{"formula": "polar tetragonal (P4mm) PbTiO3(001) slab between the (001) faces of two short-circuited platinum electrodes", "case": "17 cation planes thick, ending in PbO, fcc Pt strained to fit the film, abrupt single-domain model, with Ba in place of all the outermost cations at its top interface, polarized toward the top interface, planes counted from the interface that the polarization points away from", "xc": "r2SCAN+rVV10", "remark": "not checked against measurements", "out-of-plane polar displacement of cations relative to anions in cation layer 13 [Å]": 0.34, "out-of-plane polar displacement of cations relative to anions in cation layer 14 [Å]": 0.26, "out-of-plane polar displacement of cations relative to anions in cation layer 15 [Å]": 0.35, "out-of-plane polar displacement of cations relative to anions in cation layer 16 [Å]": 0.24, "out-of-plane polar displacement of cations relative to anions in cation layer 17 [Å]": 0.50}